Simulation summary

| Formula | Symmetry | Case | Functional | Remark | Result |
|---|---|---|---|---|---|
| amorphous In-Ga-Zn oxide (In:Ga:Zn = 2:3:1) | - | O atom (bonded to 1 In, 2 Ga and 1 Zn at 1.99 to 2.18 Å), defect-free, quenched sample 7 | LAK on r2SCAN geometries | such values missed their lab check; a learned potential made the glass | quadrupole coupling C_Q of ¹⁷O 3.36 MHz |
| amorphous In-Ga-Zn oxide (In:Ga:Zn = 1:2:1) | - | Zn atom (with a share of the trapped electrons; neighbours O at 1.94, 2.09 and 2.33 Å; nearest metal Ga at 2.49 Å; 1.63 Å from the defect) at an O vacancy (charge 0; the missing O was bonded to 2 Ga and 1 Zn; nearest metals Zn at 1.6 Å, Ga at 1.7 Å, Ga at 2.3 Å, Ga at 2.8 Å and Zn at 3.7 Å) | r2SCAN meta-GGA | such values missed their lab check; a learned potential made the glass; the sign means little, as η is near 1 | quadrupole coupling C_Q of ⁶⁷Zn -27.9 MHz; field-gradient asymmetry η 0.94 |
| amorphous In-Zn oxide (In:Zn = 1:2) | - | O atom (bonded to 4 Zn; to 5 Zn without the defect; 3.43 Å from the defect) at interstitial H (charge -1; as a hydroxyl; nearest metals Zn at 2.2 Å, Zn at 2.4 Å, Zn at 2.5 Å, Zn at 2.5 Å and Zn at 2.6 Å) | r2SCAN meta-GGA | not checked against measurements; a learned potential made the glass; it may ionize in a larger cell; metals trap two of the electrons, and in HSE06 such forms are almost never as stable as charge +1; includes a lasting rearrangement of the glass; without the cell's charged background, about 0.2 eV higher per unit of positive charge; with the core hole its sign may differ | initial-state O 1s binding-energy shift (relative to its element's mean in the defect-free film) 0.29 eV; initial-state O 1s binding-energy shift (relative to the same atom without the defect) 0.30 eV |
| a-InGaZnO (In:Ga:Zn = 3:2:1) | - | O atom (bonded to 3 In and 1 Ga at 2.10 to 2.18 Å), sample 3, generated by quenching, no defect introduced | r2SCAN with semicore states | such values missed their lab check; a learned potential made the glass | quadrupole coupling C_Q of ¹⁷O 1.82 MHz |
| dissociation of adsorbed cyclo[CH2CH2CH2CH2CH2CH2] into cyclo[CH2CH2CH2CH2CH2CH]* and H* on Pt(111) | - | - | RPBE//rev-vdW-DF2 | the reactant is unbound in this method, so this means little | activation barrier from the adsorbed reactant 0.92 eV |
| Al2O3 on Al0.25Ga0.75N(0001) | - | Al atom (bonded to 5 O at 1.77 to 2.25 Å; 3.3 Å from the defect's centre; 1.9 Å into the amorphous Al2O3 from the interface at the Ga face (0001) of Al0.25Ga0.75N) at interstitial H (charge +1; 0.7 Å into the amorphous Al2O3 from the interface at the Ga face (0001) of Al0.25Ga0.75N) in a stack | r2SCAN ΔSCF on HSE06 geometries | atoms' shifts narrowly missed their lab check; one small model of the interface; the glass has partly ordered; a bond of the stack has broken; the frozen core made Al's shifts 12% off in test molecules | core-level Al 2p binding-energy shift (relative to the same atom without the defect) 0.28 eV |
| chromium disilicide | #180 | cleavage fracture on (0001) planes, C40 crystal, both fracture surfaces (Cr+Si)-terminated, layer spacing 2.10 Å at the cleavage plane | r2SCAN meta-GGA | - | traction (at a rigid opening of 0.15 Å) 22.8 GPa; traction (at a rigid opening of 0.3 Å) 34.0 GPa; traction (at a rigid opening of 0.45 Å) 37.4 GPa; traction (at a rigid opening of 0.6 Å) 35.9 GPa; traction (at a rigid opening of 0.8 Å) 29.3 GPa; traction (at a rigid opening of 1.05 Å) 19.5 GPa |
| wurtzite AlN | P63mc | S on N's site next to a vacancy of N, charge +1, spin 1/2, about C1 symmetry, nucleus: S with 4 Al at 2.21 to 2.27 Å, part of the defect, 2.27 Å from the atom with the most spin | r2SCAN on HSE06 geometries | the isotropic part lacks core polarization | isotropic ³³S hyperfine coupling a 1.68 MHz; axial ³³S hyperfine coupling b (A∥ = a + 2b) 0.16 MHz |
| amorphous In-Ga-Zn oxide (In:Ga:Zn = 2:1:3) | - | O atom (bonded to 3 In and 1 Ga; to 3 In without the defect; 3.70 Å from the defect) at interstitial H (charge -1; as a hydroxyl; nearest metals Zn at 2.5 Å, Zn at 2.5 Å, In at 2.7 Å, Ga at 2.7 Å and Zn at 3.2 Å) | r2SCAN meta-GGA | such values missed their lab check; a learned potential made the glass; it may ionize in a larger cell; metals trap two of the electrons, and in HSE06 such forms are almost never as stable as charge +1 | quadrupole coupling C_Q of ¹⁷O -2.01 MHz; field-gradient asymmetry η 0.69 |
| gaseous Mo(HCOO)F4 | - | - | ωB97M-V//ωB97X-D3(BJ) | - | ground-state spin multiplicity 2 |
| α-cristobalite SiO2(101) with 4.9 single silanols per nm² | - | band of the symmetric Si-C stretch of CH3 bonded to Si (mixed with the symmetric Si-O stretch of O bonded to two Si; one mode per cell) at the reacting site before the step O-SiMe3* + SiCl4 → O-SiCl3* + SiMe3Cl (earlier: SiMe3(NMe2) binds at O-H and loses NMe2 as HNMe2), 1.6 nm² cell | DFT (PBEsol) | not checked against measurements; less sure, as it couples to atoms that were held | infrared intensity (per cell, field normal to the surface) 5.0 km/mol |
| interstitial chlorine in amorphous indium gallium oxide (In:Ga = 1:1) | - | - | HSE06 hybrid DFT | a learned potential made the glass; not checked against measurements; a lower hop is often missed; one hop doesn't show how mobile it is | standard deviation over sites of the lowest single-hop barrier (charge -1, Cl moves to another place) 0.67 eV |